Simulation summary

Formula & Symmetry & System & Method & Result \\
\hline
tetragonal LiZnH$_2$ & P4/mmm, no. 123 & - & DFT (r2SCAN) & density of states within about 0.2 eV of the Fermi energy 0.145 states/eV per atom \\
hexagonal Pd$_2$Ge & P6$_3$/mmc, no. 194 & - & revPBE & calculated bandgap energy 0.00 eV \\
monoclinic Bi$_4$AsO$_4$I & C2/m, no. 12 & [100] axis strained uniaxially by +1.5% & SevenNet-l3i5 (machine-learned potential) & volume 21.2 Å³/atom \\
PbZnSSe & Amm2 & - & rev-vdW-DF2 & density of states within about 0.2 eV of the Fermi energy 0.287 states/eV per atom; average band velocity magnitude at E$_F$ 3.593 10⁵ m/s \\
trigonal InSc$_3$Al$_2$N$_6$ & P3m1, no. 156 & - & DFT (PBE) & directionally averaged hole effective mass (harmonic mean) 0.638 m_e \\
rhombohedral ScInO$_3$ & R$\bar{3}$, no. 148 & ε$_{biax}$ = -0.5% in the (0001) plane & DFT (PBEsol) & static ε$_r$ 13.3 \\
Al7GaN4P4 & Pm & at 4 GPa & DFT (PBEsol) & longest center-to-vertex distance in the P coordination polyhedron 2.424 Å; dilatation ΔV/V -3.168 % \\
TiPtS4 & P2/m & - & DFT (PBE) & calculated direct band gap 0.356 eV \\